Relaxed structures from a DFT study of an adlayer of NH on Al-terminated Ni2Al3(10-11)

They can include metastable forms and reference structures, such as a clean host or a free molecule. Learned potentials proposed many of the starting structures, and made any amorphous part.

A slab (Al60H5N5Ni30), relaxed in rev-vdW-DF2 with the first 50 atoms held:
100
Lattice="11.7163 0 0 -5.5533 10.3166 0 0 0 25" pbc="T T F"
Al 5.361 1.13 6
Al 1.908 3.193 6
Al -1.546 5.256 6
Al 6.716 7.32 6
Al 3.262 9.383 6
Al 2.685 0.572 6.107
Al 8.154 1.882 6.054
Al -0.769 2.635 6.107
Al 4.7 3.946 6.054
Al 7.493 4.698 6.107
Al 1.246 6.009 6.054
Al 4.039 6.762 6.107
Al -2.208 8.072 6.054
Al 0.585 8.825 6.107
Al 6.055 10.136 6.054
Ni 9.837 0.777 7.418
Ni 6.383 2.841 7.418
Ni 2.929 4.904 7.418
Ni -0.524 6.967 7.418
Ni -3.978 9.031 7.418
Ni 7.162 0.221 7.528
Ni 3.708 2.284 7.528
Ni 0.254 4.348 7.528
Ni -3.2 6.411 7.528
Ni 5.063 8.474 7.528
Al 2.598 0.427 8.839
Al -0.856 2.49 8.839
Al 7.407 4.553 8.839
Al 3.953 6.617 8.839
Al 0.499 8.68 8.839
Al 5.391 1.179 8.892
Al 8.184 1.932 8.946
Al 1.937 3.243 8.892
Al 4.73 3.995 8.946
Al -1.517 5.306 8.892
Al 1.276 6.059 8.946
Al 6.746 7.369 8.892
Al -2.178 8.122 8.946
Al 3.292 9.433 8.892
Al 6.085 10.185 8.946
Ni 7.074 0.074 10.257
Ni 3.62 2.138 10.257
Ni 0.166 4.201 10.257
Ni -3.287 6.264 10.257
Ni 4.975 8.328 10.257
Ni 0.945 1.582 10.366
Ni 9.207 3.645 10.366
Ni 5.753 5.708 10.366
Ni 2.299 7.771 10.366
Ni -1.155 9.835 10.366
Al 8.099 1.811 11.646
Al 4.663 3.858 11.649
Al -2.267 7.998 11.65
Al 6.018 10.053 11.646
Al 2.611 0.429 11.703
Al 1.991 3.284 11.725
Al 7.403 4.566 11.703
Al -1.506 5.373 11.725
Al 1.181 5.899 11.705
Al 3.964 6.609 11.698
Al 0.487 8.686 11.698
Al 3.323 9.485 11.722
Al 5.412 1.216 11.781
Al -0.817 2.554 11.762
Al 6.768 7.406 11.782
Ni 2.236 7.665 13.05
Ni 9.862 0.819 13.182
Ni 0.851 1.443 13.163
Ni 9.13 3.497 13.163
Ni 5.624 5.528 13.22
Ni -1.252 9.636 13.221
Ni 6.439 2.931 13.281
Ni 2.922 4.97 13.305
Ni -0.463 6.992 13.305
Ni -3.925 9.122 13.281
Al 2.712 0.693 14.441
Al 1.535 3.394 14.356
Al 4.484 3.614 14.427
Al 7.587 4.779 14.441
Al -1.192 5.023 14.356
Al -2.397 7.725 14.427
Al 3.26 9.379 14.4
Al 5.468 1.056 14.466
Al 8.06 1.728 14.473
Al 4.006 6.755 14.473
Al 6.601 7.379 14.466
Al 0.596 8.793 14.473
Al 5.964 9.98 14.473
Al -0.957 2.321 14.667
Al 1.371 6.218 14.713
N 7.193 0.001 15.301
N 4.855 8.397 15.301
N 3.972 1.911 15.369
N -0.063 3.817 15.43
N 8.062 6.467 15.369
H 7.201 0.017 16.331
H 4.865 8.412 16.331
H 3.886 2.001 16.389
H 0.063 4.028 16.424
H 8.182 6.433 16.389

A slab (Al60H8N8Ni30), relaxed in rev-vdW-DF2 with the first 50 atoms held:
106
Lattice="11.7163 0 0 -5.5533 10.3166 0 0 0 25" pbc="T T F"
Al 5.361 1.13 6
Al 1.908 3.193 6
Al -1.546 5.256 6
Al 6.716 7.32 6
Al 3.262 9.383 6
Al 2.685 0.572 6.107
Al 8.154 1.882 6.054
Al -0.769 2.635 6.107
Al 4.7 3.946 6.054
Al 7.493 4.698 6.107
Al 1.246 6.009 6.054
Al 4.039 6.762 6.107
Al -2.208 8.072 6.054
Al 0.585 8.825 6.107
Al 6.055 10.136 6.054
Ni 9.837 0.777 7.418
Ni 6.383 2.841 7.418
Ni 2.929 4.904 7.418
Ni -0.524 6.967 7.418
Ni -3.978 9.031 7.418
Ni 7.162 0.221 7.528
Ni 3.708 2.284 7.528
Ni 0.254 4.348 7.528
Ni -3.2 6.411 7.528
Ni 5.063 8.474 7.528
Al 2.598 0.427 8.839
Al -0.856 2.49 8.839
Al 7.407 4.553 8.839
Al 3.953 6.617 8.839
Al 0.499 8.68 8.839
Al 5.391 1.179 8.892
Al 8.184 1.932 8.946
Al 1.937 3.243 8.892
Al 4.73 3.995 8.946
Al -1.517 5.306 8.892
Al 1.276 6.059 8.946
Al 6.746 7.369 8.892
Al -2.178 8.122 8.946
Al 3.292 9.433 8.892
Al 6.085 10.185 8.946
Ni 7.074 0.074 10.257
Ni 3.62 2.138 10.257
Ni 0.166 4.201 10.257
Ni -3.287 6.264 10.257
Ni 4.975 8.328 10.257
Ni 0.945 1.582 10.366
Ni 9.207 3.645 10.366
Ni 5.753 5.708 10.366
Ni 2.299 7.771 10.366
Ni -1.155 9.835 10.366
Al 2.629 0.496 11.682
Al 5.413 1.2 11.737
Al 8.111 1.83 11.656
Al -0.877 2.5 11.729
Al 4.624 3.843 11.659
Al 7.476 4.606 11.744
Al -1.431 5.338 11.727
Al 1.233 5.968 11.665
Al 3.944 6.66 11.719
Al 6.777 7.422 11.684
Al -2.21 7.934 11.681
Al 5.998 10.042 11.705
Al 1.946 3.314 11.764
Al 0.546 8.757 11.825
Al 3.322 9.5 11.774
Ni 5.68 5.528 13.019
Ni -3.879 9.083 12.995
Ni 0.868 1.459 13.117
Ni 6.398 2.908 13.083
Ni -1.34 9.67 13.143
Ni -0.458 7.047 13.197
Ni 3.003 4.989 13.264
Ni 9.995 0.85 13.446
Ni 9.042 3.513 13.396
Ni 2.177 7.63 13.408
Al -2.002 5.657 14.298
Al 6.807 7.248 14.273
Al 5.213 1.217 14.35
Al 7.944 1.537 14.398
Al -0.675 2.809 14.447
Al 2.074 3.159 14.434
Al 0.98 5.675 14.423
Al 4.136 6.672 14.447
Al 3.578 9.249 14.439
Al 2.623 0.6 14.477
Al 4.682 3.893 14.684
Al 7.217 4.467 14.683
Al 6.301 9.914 14.66
Al 0.419 8.906 14.793
N 5.268 8.153 15.236
Al -2.425 8.457 15.202
N 6.661 0.422 15.328
N 3.656 2.172 15.279
N -3.344 6.71 15.313
N 0.594 3.958 15.382
N -3.789 9.842 15.824
N 5.915 4.413 16.002
N -0.827 8.515 16.114
H 3.676 2.1 16.307
H 8.221 6.428 16.293
H 5.273 8.127 16.267
H 6.679 0.46 16.355
H 0.499 4.061 16.399
H -3.781 10.085 16.826
H 5.964 4.162 16.992
H -0.671 8.342 17.11

A slab (Al60H8N8Ni30), relaxed in rev-vdW-DF2 with the first 50 atoms held:
106
Lattice="11.7163 0 0 -5.5533 10.3166 0 0 0 25" pbc="T T F"
Al 5.361 1.13 6
Al 1.908 3.193 6
Al -1.546 5.256 6
Al 6.716 7.32 6
Al 3.262 9.383 6
Al 2.685 0.572 6.107
Al 8.154 1.882 6.054
Al -0.769 2.635 6.107
Al 4.7 3.946 6.054
Al 7.493 4.698 6.107
Al 1.246 6.009 6.054
Al 4.039 6.762 6.107
Al -2.208 8.072 6.054
Al 0.585 8.825 6.107
Al 6.055 10.136 6.054
Ni 9.837 0.777 7.418
Ni 6.383 2.841 7.418
Ni 2.929 4.904 7.418
Ni -0.524 6.967 7.418
Ni -3.978 9.031 7.418
Ni 7.162 0.221 7.528
Ni 3.708 2.284 7.528
Ni 0.254 4.348 7.528
Ni -3.2 6.411 7.528
Ni 5.063 8.474 7.528
Al 2.598 0.427 8.839
Al -0.856 2.49 8.839
Al 7.407 4.553 8.839
Al 3.953 6.617 8.839
Al 0.499 8.68 8.839
Al 5.391 1.179 8.892
Al 8.184 1.932 8.946
Al 1.937 3.243 8.892
Al 4.73 3.995 8.946
Al -1.517 5.306 8.892
Al 1.276 6.059 8.946
Al 6.746 7.369 8.892
Al -2.178 8.122 8.946
Al 3.292 9.433 8.892
Al 6.085 10.185 8.946
Ni 7.074 0.074 10.257
Ni 3.62 2.138 10.257
Ni 0.166 4.201 10.257
Ni -3.287 6.264 10.257
Ni 4.975 8.328 10.257
Ni 0.945 1.582 10.366
Ni 9.207 3.645 10.366
Ni 5.753 5.708 10.366
Ni 2.299 7.771 10.366
Ni -1.155 9.835 10.366
Al 2.632 0.505 11.69
Al 5.413 1.207 11.726
Al 8.111 1.823 11.658
Al -0.874 2.492 11.727
Al 4.619 3.85 11.666
Al 7.461 4.605 11.731
Al -1.436 5.334 11.725
Al 1.234 5.96 11.658
Al 3.943 6.639 11.703
Al 6.768 7.417 11.704
Al -2.208 7.927 11.682
Al 6.003 10.039 11.714
Al 1.946 3.32 11.774
Al 0.545 8.758 11.812
Al 3.34 9.492 11.769
Ni 5.68 5.53 13.034
Ni -3.87 9.084 13.002
Ni 0.864 1.45 13.119
Ni 6.389 2.912 13.082
Ni -1.343 9.66 13.147
Ni -0.444 7.03 13.172
Ni 9.085 3.569 13.337
Ni 3.032 5.031 13.31
Ni 2.154 7.625 13.38
Ni 9.97 0.841 13.451
Al 5.287 1.158 14.34
Al -1.952 5.661 14.308
Al 6.899 7.189 14.291
Al 7.983 1.741 14.407
Al -0.671 2.785 14.445
Al 2.099 3.165 14.438
Al 0.984 5.66 14.42
Al 4.178 6.882 14.413
Al 3.036 9.511 14.439
Al 2.611 0.607 14.486
Al 4.694 3.904 14.717
Al 7.235 4.461 14.669
Al 6.206 9.811 14.687
Al 0.317 8.792 14.75
N 6.892 0.288 15.235
N 3.715 2.134 15.274
N -3.252 6.701 15.341
N 5.48 8.04 15.294
Al -2.434 8.487 15.252
N 0.594 3.937 15.38
N -3.81 9.844 15.81
N 5.966 4.379 16.011
N -0.841 8.622 16.173
H 6.896 0.299 16.266
H 3.719 2.062 16.304
H -3.436 6.403 16.31
H 5.502 7.967 16.32
H 0.505 4.048 16.397
H -3.824 10.079 16.815
H 6.013 4.191 17.014
H -0.655 8.287 17.121

A slab (Al60H8N8Ni30), relaxed in rev-vdW-DF2 with the first 50 atoms held:
106
Lattice="11.7163 0 0 -5.5533 10.3166 0 0 0 25" pbc="T T F"
Al 5.361 1.13 6
Al 1.908 3.193 6
Al -1.546 5.256 6
Al 6.716 7.32 6
Al 3.262 9.383 6
Al 2.685 0.572 6.107
Al 8.154 1.882 6.054
Al -0.769 2.635 6.107
Al 4.7 3.946 6.054
Al 7.493 4.698 6.107
Al 1.246 6.009 6.054
Al 4.039 6.762 6.107
Al -2.208 8.072 6.054
Al 0.585 8.825 6.107
Al 6.055 10.136 6.054
Ni 9.837 0.777 7.418
Ni 6.383 2.841 7.418
Ni 2.929 4.904 7.418
Ni -0.524 6.967 7.418
Ni -3.978 9.031 7.418
Ni 7.162 0.221 7.528
Ni 3.708 2.284 7.528
Ni 0.254 4.348 7.528
Ni -3.2 6.411 7.528
Ni 5.063 8.474 7.528
Al 2.598 0.427 8.839
Al -0.856 2.49 8.839
Al 7.407 4.553 8.839
Al 3.953 6.617 8.839
Al 0.499 8.68 8.839
Al 5.391 1.179 8.892
Al 8.184 1.932 8.946
Al 1.937 3.243 8.892
Al 4.73 3.995 8.946
Al -1.517 5.306 8.892
Al 1.276 6.059 8.946
Al 6.746 7.369 8.892
Al -2.178 8.122 8.946
Al 3.292 9.433 8.892
Al 6.085 10.185 8.946
Ni 7.074 0.074 10.257
Ni 3.62 2.138 10.257
Ni 0.166 4.201 10.257
Ni -3.287 6.264 10.257
Ni 4.975 8.328 10.257
Ni 0.945 1.582 10.366
Ni 9.207 3.645 10.366
Ni 5.753 5.708 10.366
Ni 2.299 7.771 10.366
Ni -1.155 9.835 10.366
Al 2.652 0.473 11.695
Al 5.462 1.231 11.676
Al 8.147 1.829 11.663
Al 4.641 3.83 11.67
Al 1.198 5.929 11.663
Al 3.941 6.627 11.67
Al 6.771 7.438 11.655
Al -2.273 7.995 11.711
Al 0.493 8.674 11.722
Al 5.954 10.071 11.674
Al -0.831 2.588 11.811
Al 1.961 3.29 11.755
Al 7.472 4.601 11.783
Al -1.484 5.375 11.774
Al 3.29 9.483 11.801
Ni 5.637 5.552 13.011
Ni -3.999 9.139 13.012
Ni 0.896 1.415 13.081
Ni 6.399 2.921 13.183
Ni 2.968 4.973 13.236
Ni 2.2 7.582 13.196
Ni -1.255 9.702 13.226
Ni 9.915 0.876 13.275
Ni 9.041 3.492 13.43
Ni -0.562 7.137 13.456
Al 6.647 7.32 14.236
Al 5.124 1.324 14.28
Al 7.887 1.542 14.391
Al 2.02 3.138 14.407
Al -1.951 5.516 14.411
Al 0.99 5.673 14.435
Al 4.05 6.672 14.413
Al 0.706 8.98 14.444
Al 3.516 9.263 14.436
Al 2.634 0.563 14.518
Al -0.7 2.658 14.629
Al 4.641 3.955 14.705
Al 7.196 4.668 14.744
Al -2.578 8.242 14.738
Al -5.326 9.962 14.918
N 3.593 2.207 15.277
N 8.162 6.512 15.263
N 5.118 8.268 15.256
N 0.579 3.963 15.376
N 2.058 10.13 15.364
N 10.774 0.986 15.503
N -3.551 9.642 15.865
N 5.829 4.534 16.019
H 10.113 0.873 16.284
H 3.637 2.157 16.306
H 8.095 6.487 16.292
H 5.095 8.148 16.282
H 0.544 4.047 16.4
H 1.938 10.227 16.381
H -3.414 9.802 16.876
H 5.89 4.23 16.994

A slab (Al60H8N8Ni30), relaxed in rev-vdW-DF2 with the first 50 atoms held:
106
Lattice="11.7163 0 0 -5.5533 10.3166 0 0 0 25" pbc="T T F"
Al 5.361 1.13 6
Al 1.908 3.193 6
Al -1.546 5.256 6
Al 6.716 7.32 6
Al 3.262 9.383 6
Al 2.685 0.572 6.107
Al 8.154 1.882 6.054
Al -0.769 2.635 6.107
Al 4.7 3.946 6.054
Al 7.493 4.698 6.107
Al 1.246 6.009 6.054
Al 4.039 6.762 6.107
Al -2.208 8.072 6.054
Al 0.585 8.825 6.107
Al 6.055 10.136 6.054
Ni 9.837 0.777 7.418
Ni 6.383 2.841 7.418
Ni 2.929 4.904 7.418
Ni -0.524 6.967 7.418
Ni -3.978 9.031 7.418
Ni 7.162 0.221 7.528
Ni 3.708 2.284 7.528
Ni 0.254 4.348 7.528
Ni -3.2 6.411 7.528
Ni 5.063 8.474 7.528
Al 2.598 0.427 8.839
Al -0.856 2.49 8.839
Al 7.407 4.553 8.839
Al 3.953 6.617 8.839
Al 0.499 8.68 8.839
Al 5.391 1.179 8.892
Al 8.184 1.932 8.946
Al 1.937 3.243 8.892
Al 4.73 3.995 8.946
Al -1.517 5.306 8.892
Al 1.276 6.059 8.946
Al 6.746 7.369 8.892
Al -2.178 8.122 8.946
Al 3.292 9.433 8.892
Al 6.085 10.185 8.946
Ni 7.074 0.074 10.257
Ni 3.62 2.138 10.257
Ni 0.166 4.201 10.257
Ni -3.287 6.264 10.257
Ni 4.975 8.328 10.257
Ni 0.945 1.582 10.366
Ni 9.207 3.645 10.366
Ni 5.753 5.708 10.366
Ni 2.299 7.771 10.366
Ni -1.155 9.835 10.366
Al 4.659 3.868 11.638
Al 5.417 1.233 11.718
Al 8.107 1.764 11.702
Al -0.871 2.462 11.691
Al 1.958 3.34 11.7
Al 7.444 4.622 11.726
Al -1.465 5.334 11.741
Al 1.199 5.975 11.655
Al 3.943 6.624 11.727
Al -2.243 7.966 11.653
Al 2.629 0.509 11.754
Al 6.767 7.42 11.76
Al 0.57 8.762 11.793
Al 3.364 9.481 11.762
Al 6.026 10.029 11.751
Ni 0.865 1.461 13.135
Ni 6.454 2.922 13.091
Ni 9.095 3.503 13.065
Ni -0.48 7.058 13.135
Ni -1.265 9.684 13.067
Ni 5.692 5.545 13.179
Ni -3.86 9.088 13.157
Ni 2.998 5.004 13.35
Ni 2.154 7.614 13.391
Ni 9.91 0.881 13.452
Al 5.363 1.113 14.323
Al 2.179 3.024 14.299
Al -0.703 2.789 14.393
Al 4.71 3.749 14.412
Al -1.722 5.354 14.357
Al 1.004 5.676 14.421
Al 4.176 6.948 14.437
Al 6.911 7.238 14.398
Al 2.944 9.605 14.397
Al 2.579 0.412 14.721
Al 8.041 1.937 14.741
Al 7.457 4.529 14.69
Al -2.197 7.992 14.654
Al 0.341 8.768 14.751
Al 6.045 9.922 14.798
N 3.784 2.05 15.221
N 6.881 0.215 15.269
N -0.291 4.469 15.329
N -3.261 6.266 15.274
N 5.466 8.063 15.384
N 1.248 0.123 15.984
N 7.7 3.248 16.016
N -1.02 8.506 15.996
H 3.771 2.138 16.249
H 6.886 0.26 16.3
H -3.211 6.27 16.304
H -0.22 4.436 16.353
H 5.431 8.047 16.412
H 7.948 3.319 17.006
H -1.037 8.438 17.015
H -4.196 10.131 16.955

A slab (Al60H10N10Ni30), relaxed in rev-vdW-DF2 with the first 50 atoms held:
110
Lattice="11.7163 0 0 -5.5533 10.3166 0 0 0 25" pbc="T T F"
Al 5.361 1.13 6
Al 1.908 3.193 6
Al -1.546 5.256 6
Al 6.716 7.32 6
Al 3.262 9.383 6
Al 2.685 0.572 6.107
Al 8.154 1.882 6.054
Al -0.769 2.635 6.107
Al 4.7 3.946 6.054
Al 7.493 4.698 6.107
Al 1.246 6.009 6.054
Al 4.039 6.762 6.107
Al -2.208 8.072 6.054
Al 0.585 8.825 6.107
Al 6.055 10.136 6.054
Ni 9.837 0.777 7.418
Ni 6.383 2.841 7.418
Ni 2.929 4.904 7.418
Ni -0.524 6.967 7.418
Ni -3.978 9.031 7.418
Ni 7.162 0.221 7.528
Ni 3.708 2.284 7.528
Ni 0.254 4.348 7.528
Ni -3.2 6.411 7.528
Ni 5.063 8.474 7.528
Al 2.598 0.427 8.839
Al -0.856 2.49 8.839
Al 7.407 4.553 8.839
Al 3.953 6.617 8.839
Al 0.499 8.68 8.839
Al 5.391 1.179 8.892
Al 8.184 1.932 8.946
Al 1.937 3.243 8.892
Al 4.73 3.995 8.946
Al -1.517 5.306 8.892
Al 1.276 6.059 8.946
Al 6.746 7.369 8.892
Al -2.178 8.122 8.946
Al 3.292 9.433 8.892
Al 6.085 10.185 8.946
Ni 7.074 0.074 10.257
Ni 3.62 2.138 10.257
Ni 0.166 4.201 10.257
Ni -3.287 6.264 10.257
Ni 4.975 8.328 10.257
Ni 0.945 1.582 10.366
Ni 9.207 3.645 10.366
Ni 5.753 5.708 10.366
Ni 2.299 7.771 10.366
Ni -1.155 9.835 10.366
Al 8.12 1.81 11.644
Al 1.23 5.947 11.592
Al 2.619 0.498 11.671
Al 1.956 3.284 11.715
Al 4.684 3.816 11.673
Al 7.426 4.554 11.696
Al 6.796 7.424 11.694
Al -2.24 7.945 11.703
Al 3.302 9.507 11.735
Al 5.959 10.05 11.712
Al 5.427 1.215 11.791
Al -0.806 2.547 11.786
Al -1.492 5.324 11.834
Al 3.99 6.722 11.753
Al 0.54 8.751 11.806
Ni 3.034 4.944 13.026
Ni -3.931 9.15 13.02
Ni 5.665 5.565 13.065
Ni -0.424 7.005 13.093
Ni 9.887 0.858 13.212
Ni 0.843 1.414 13.152
Ni 9.115 3.409 13.173
Ni -1.343 9.677 13.15
Ni 6.487 2.931 13.349
Ni 2.226 7.584 13.384
Al 2.101 3.163 14.331
Al 1.094 5.658 14.271
Al 6.554 7.468 14.28
Al 3.79 9.155 14.318
Al 5.225 1.19 14.448
Al 7.898 1.264 14.386
Al 7.622 4.854 14.388
Al 2.649 0.643 14.46
Al 4.771 3.922 14.746
Al 3.9 6.397 14.675
Al 0.286 8.695 14.761
Al -0.73 2.812 14.857
Al -1.585 6.093 14.94
Al -2.661 8.485 15.041
N -2.174 4.264 15.134
Al 0.152 0.056 15.226
N 3.661 2.245 15.261
N 0.747 4.079 15.31
N 8.103 6.652 15.255
N 5.386 8.631 15.328
N 6.523 0.129 15.397
N -1.072 7.782 15.932
N -3.578 9.921 15.941
H 9.151 3.871 16.009
N 4.453 5.259 16.02
N -0.621 1.477 16.137
H 3.568 2.207 16.288
H 0.805 4.155 16.333
H 7.947 6.524 16.272
H 5.217 8.328 16.299
H 6.705 0.231 16.406
H -3.397 10.15 16.929
H 4.191 5.191 17.006
H -1.089 7.864 16.962
H -0.431 1.666 17.128

A slab (Al60H10N10Ni30), relaxed in rev-vdW-DF2 with the first 50 atoms held:
110
Lattice="11.7163 0 0 -5.5533 10.3166 0 0 0 25" pbc="T T F"
Al 5.361 1.13 6
Al 1.908 3.193 6
Al -1.546 5.256 6
Al 6.716 7.32 6
Al 3.262 9.383 6
Al 2.685 0.572 6.107
Al 8.154 1.882 6.054
Al -0.769 2.635 6.107
Al 4.7 3.946 6.054
Al 7.493 4.698 6.107
Al 1.246 6.009 6.054
Al 4.039 6.762 6.107
Al -2.208 8.072 6.054
Al 0.585 8.825 6.107
Al 6.055 10.136 6.054
Ni 9.837 0.777 7.418
Ni 6.383 2.841 7.418
Ni 2.929 4.904 7.418
Ni -0.524 6.967 7.418
Ni -3.978 9.031 7.418
Ni 7.162 0.221 7.528
Ni 3.708 2.284 7.528
Ni 0.254 4.348 7.528
Ni -3.2 6.411 7.528
Ni 5.063 8.474 7.528
Al 2.598 0.427 8.839
Al -0.856 2.49 8.839
Al 7.407 4.553 8.839
Al 3.953 6.617 8.839
Al 0.499 8.68 8.839
Al 5.391 1.179 8.892
Al 8.184 1.932 8.946
Al 1.937 3.243 8.892
Al 4.73 3.995 8.946
Al -1.517 5.306 8.892
Al 1.276 6.059 8.946
Al 6.746 7.369 8.892
Al -2.178 8.122 8.946
Al 3.292 9.433 8.892
Al 6.085 10.185 8.946
Ni 7.074 0.074 10.257
Ni 3.62 2.138 10.257
Ni 0.166 4.201 10.257
Ni -3.287 6.264 10.257
Ni 4.975 8.328 10.257
Ni 0.945 1.582 10.366
Ni 9.207 3.645 10.366
Ni 5.753 5.708 10.366
Ni 2.299 7.771 10.366
Ni -1.155 9.835 10.366
Al 8.087 1.853 11.62
Al 4.652 3.847 11.629
Al 6.798 7.447 11.65
Al 2.628 0.464 11.657
Al 1.961 3.314 11.698
Al 1.199 5.959 11.661
Al -2.23 7.955 11.686
Al 3.326 9.533 11.737
Al 6.002 10.033 11.709
Al 5.414 1.216 11.777
Al -0.832 2.538 11.808
Al 7.474 4.619 11.78
Al -1.472 5.337 11.777
Al 3.928 6.702 11.751
Al 0.549 8.7 11.841
Ni 5.654 5.597 12.918
Ni -3.9 9.116 13.044
Ni 0.88 1.429 13.079
Ni 2.976 4.956 13.139
Ni -1.285 9.684 13.124
Ni 9.072 3.43 13.192
Ni -0.526 7.009 13.25
Ni 6.403 2.961 13.264
Ni 9.956 0.776 13.425
Ni 2.189 7.467 13.51
Al 6.781 7.356 14.231
Al 7.864 1.429 14.274
Al 2.047 3.115 14.335
Al 3.702 9.018 14.303
Al 2.643 0.599 14.446
Al 5.235 1.155 14.417
Al 0.98 5.616 14.428
Al 4.528 3.756 14.499
Al -2.036 5.636 14.467
Al 4.216 6.383 14.677
Al -0.616 2.692 14.771
Al 6.818 4.776 14.819
Al 0.502 8.774 14.832
Al -5.296 9.966 14.941
N -2.015 3.896 15.107
Al -2.27 8.519 15.052
N 6.697 0.292 15.341
N 3.638 2.135 15.269
N 7.998 6.242 15.309
N 5.293 8.253 15.264
N 0.767 3.947 15.415
N 10.796 0.993 15.52
H 9.005 3.625 15.811
N 5.109 5.047 15.836
N -3.576 9.784 15.89
N -0.784 8.331 16.13
H 10.142 0.854 16.302
H 3.578 2.133 16.298
H 8.084 6.388 16.324
H 5.239 8.15 16.289
H 6.783 0.398 16.361
H 0.714 4.054 16.434
H 4.975 4.902 16.845
H -3.455 10.049 16.88
H -0.759 8.615 17.116

A slab (Al60H10N10Ni30), relaxed in rev-vdW-DF2 with the first 50 atoms held:
110
Lattice="11.7163 0 0 -5.5533 10.3166 0 0 0 25" pbc="T T F"
Al 5.361 1.13 6
Al 1.908 3.193 6
Al -1.546 5.256 6
Al 6.716 7.32 6
Al 3.262 9.383 6
Al 2.685 0.572 6.107
Al 8.154 1.882 6.054
Al -0.769 2.635 6.107
Al 4.7 3.946 6.054
Al 7.493 4.698 6.107
Al 1.246 6.009 6.054
Al 4.039 6.762 6.107
Al -2.208 8.072 6.054
Al 0.585 8.825 6.107
Al 6.055 10.136 6.054
Ni 9.837 0.777 7.418
Ni 6.383 2.841 7.418
Ni 2.929 4.904 7.418
Ni -0.524 6.967 7.418
Ni -3.978 9.031 7.418
Ni 7.162 0.221 7.528
Ni 3.708 2.284 7.528
Ni 0.254 4.348 7.528
Ni -3.2 6.411 7.528
Ni 5.063 8.474 7.528
Al 2.598 0.427 8.839
Al -0.856 2.49 8.839
Al 7.407 4.553 8.839
Al 3.953 6.617 8.839
Al 0.499 8.68 8.839
Al 5.391 1.179 8.892
Al 8.184 1.932 8.946
Al 1.937 3.243 8.892
Al 4.73 3.995 8.946
Al -1.517 5.306 8.892
Al 1.276 6.059 8.946
Al 6.746 7.369 8.892
Al -2.178 8.122 8.946
Al 3.292 9.433 8.892
Al 6.085 10.185 8.946
Ni 7.074 0.074 10.257
Ni 3.62 2.138 10.257
Ni 0.166 4.201 10.257
Ni -3.287 6.264 10.257
Ni 4.975 8.328 10.257
Ni 0.945 1.582 10.366
Ni 9.207 3.645 10.366
Ni 5.753 5.708 10.366
Ni 2.299 7.771 10.366
Ni -1.155 9.835 10.366
Al 8.13 1.807 11.615
Al 1.188 5.959 11.636
Al 2.65 0.484 11.67
Al 5.437 1.23 11.668
Al 1.975 3.329 11.72
Al 4.647 3.845 11.687
Al 3.953 6.618 11.683
Al 6.775 7.427 11.701
Al -2.262 7.975 11.713
Al 5.968 10.04 11.694
Al -0.84 2.562 11.752
Al 7.455 4.589 11.765
Al -1.481 5.351 11.801
Al 0.52 8.753 11.813
Al 3.303 9.457 11.812
Ni 0.874 1.467 13.012
Ni -3.961 9.164 13.043
Ni 5.72 5.533 13.106
Ni 6.372 2.887 13.179
Ni 9.084 3.4 13.229
Ni 2.987 5.001 13.247
Ni -0.486 7.077 13.217
Ni -1.351 9.681 13.219
Ni 9.903 0.834 13.281
Ni 2.179 7.563 13.251
Al 5.044 1.299 14.24
Al 7.79 1.385 14.251
Al 6.789 7.342 14.31
Al 2.528 0.667 14.445
Al 2.001 3.2 14.374
Al 0.942 5.684 14.38
Al 4.121 6.718 14.395
Al -0.665 2.661 14.503
Al -2.035 5.939 14.517
Al 3.442 9.226 14.453
Al 4.59 3.963 14.747
Al 0.445 8.88 14.796
Al 7.151 4.363 14.867
Al 6.285 10.028 14.882
N 9.037 4.293 15.131
N 3.562 2.249 15.243
N 0.502 3.983 15.313
N 5.123 8.325 15.264
N 1.992 10.095 15.349
N 10.628 1.065 15.408
N -3.369 7.041 15.414
Al -2.404 8.693 15.417
N -3.755 10.024 15.942
H 9.343 3.835 15.997
N 5.783 4.436 16.108
H 9.973 0.965 16.195
N -0.743 8.76 16.223
H 3.587 2.117 16.265
H 0.455 4.066 16.337
H -3.57 6.634 16.341
H 5.097 8.2 16.291
H 1.902 10.282 16.357
H 1.815 0.079 16.902
H 5.768 4.137 17.087
H -0.533 8.557 17.204
